Simulation summary

protolytic elimination of H₂ from IrH(CO)₄ + HCl to form IrCl(CO)₄ in the gas phase by ωB97X-D3(BJ) => r_Ir–Cl (new bond in product 1) 2.38 Å, Mayer bond order (MBO) of the newly formed Ir–Cl bond in the first product 0.70, partial atomic charge (Hirshfeld) on Ir in product 1 0.06 e, internuclear distance R(H–H) of the bond created in the second product 0.76 Å, second-product Mayer bond order for the new H-H bond 1.00
gas-phase silylation TS for IrCl₃ + Si₂H₆ → Ir(SiH₃)Cl₂ + SiH₃Cl, triplet pathway by ωB97X-D3(BJ) => breaking Ir–Cl bond length 2.40 Å, Mayer bond order of the breaking Ir–Cl bond 0.48, Si–Si distance of the bond being broken 2.67 Å, breaking-bond Si-Si bond order (Mayer) 0.53, incipient Ir–Si bond distance 2.28 Å, Mayer bond order of the forming Ir-Si bond 0.88
gaseous IrCl4⁻, triplet, anion of: iridium tetrachloride by ωB97X-D3(BJ) => r(Ir-Cl) (center to ligand) 2.272 Å, min ∠Cl-Ir-Cl 90 deg, largest chlorine–iridium–chlorine bond angle 180 deg
gaseous IrClBr3⁻, triplet, anion of: tribromochloroiridium by ωB97X-D3(BJ) => d(Ir–Cl) 2.277 Å, r(Ir-Br) (center to ligand) 2.402 Å, min ∠Br-Ir-Br 90 deg, largest bromine–iridium–bromine bond angle 178 deg, minimum bond angle θ(Br–Ir–Cl) 90 deg, largest ∠Br–Ir–Cl 179 deg
gaseous IrCl4⁺, singlet, cation of: iridium tetrachloride by ωB97X-D3(BJ) => r(Ir-Cl) (center to ligand) 2.145 Å, min ∠Cl-Ir-Cl 109 deg, largest chlorine–iridium–chlorine bond angle 110 deg
post-reactive complex in the gas-phase abstraction reaction of IrCl₃ with SiH₃ to give IrCl₂ and SiH₃Cl, quartet PES by ωB97X-D3(BJ) => Ir-Cl bond length (bond that breaks during the reaction) 2.67 Å, Mayer bond order of the reaction's scissile Ir–Cl bond 0.24, silicon–chlorine distance for the bond that the reaction forms 2.10 Å, Mayer bond order (MBO) of the Si–Cl bond created during the reaction 0.98
gaseous IrClBr2, name: dibromochloroiridium by ωB97X-D3(BJ) => d(Ir–Cl) 2.184 Å, r(Ir-Br) (center to ligand) 2.310 Å, bond angle ∠(Br–Ir–Br) 103 deg, minimum bond angle θ(Br–Ir–Cl) 103 deg, largest ∠Br–Ir–Cl 154 deg